Simulation summary

crystal & space group & theory & calculated band gap [eV] \\
\hline
NbSbO₅ & P4/n, no. 85 & HSE06 & 3.8 \\